Ga on Hf's site near the interface of amorphous HfO2 on amorphous InGa3Zn2O8, 1.5 Å into the amorphous HfO2 from interface 2, at a site bonded to 6 O
functional: HISS
remark: one site in one model; shallow levels aren't counted
stable charge with the Fermi level at the VBM of amorphous InGa3Zn2O8: 1 e
stable charge with the Fermi level at the CBM of amorphous InGa3Zn2O8: -1 e

interstitial oxygen near the interface between amorphous Al2O3 and the underlying amorphous InGa3Zn2O8, z = 3.6 Å into a-Al2O3 (z = 0 at interface 1), bonding neighbors: q = +1, 1 Al + 1 O, and q = -2, 4 Al
functional: HSE06
remark: one site in one model; shallow levels aren't counted
stable charge with the Fermi level at the VBM of amorphous InGa3Zn2O8: 1 e
stable charge with the Fermi level at the CBM of amorphous InGa3Zn2O8: -2 e